Calculated properties

At the r2SCAN meta-GGA level, an O atom (bonded to 3 In and 1 Ga; 2.64 Å from the defect) at an O vacancy holding one H (charge +1; as H on metal; the missing O was bonded to 3 In and 1 Ga; nearest metals Ga at 1.8 Å, In at 2.2 Å, In at 2.5 Å, In at 2.8 Å and In at 3.6 Å) in amorphous 10:1:1 indium-gallium-zinc oxide (remark: such values missed their lab check; a learned potential made the glass; the structure isn't a minimum in HSE06) shows a quadrupole coupling C_Q of ¹⁷O of -2.03 MHz and a field-gradient asymmetry η of 0.44.
According to r2SCAN with semicore states, an O atom (bonded to 3 Ga at 1.83 to 1.89 Å) (the higher in coupling of 2 such) in a-GaZnO (Ga:Zn = 5:1) (defect-free, melt-quenched sample 8) (remark: such values missed their lab check; a learned potential made the glass) has a quadrupole coupling C_Q of ¹⁷O of 6.62 MHz.
According to LAK on r2SCAN geometries, an O atom (bonded to 1 In, 1 Ga and 1 Zn at 1.84 to 2.13 Å) in amorphous 3:2:1 indium-gallium-zinc oxide (defect-free, melt-quenched sample 4) (remark: such values missed their lab check; a learned potential made the glass) has a quadrupole coupling C_Q of ¹⁷O of 3.95 MHz.
At the HSE06 on r2SCAN geometries level, an O atom (bonded to 2 Ga and 1 Zn; 2.78 Å from the defect) at an O vacancy holding one H (charge +1; as H on metal; the missing O was bonded to 3 Ga; nearest metals Ga at 1.8 Å, Ga at 1.9 Å, Ga at 2.9 Å, Ga at 3.5 Å and Zn at 3.5 Å) in a-GaZnO (Ga:Zn = 2:1) (remark: such values missed their lab check; a learned potential made the glass) shows a quadrupole coupling C_Q of ¹⁷O of 5.30 MHz.